Computed values

Formula, Case, Functional, Remark, Reaction energy (each species adsorbed separately) [eV]
HI* → H* + I* on C2H5-precovered Ru(0001) (5.9 C2H5/nm²), surface cell area 1.02 nm², RPBE//rev-vdW-DF2, not checked against measurements, -1.52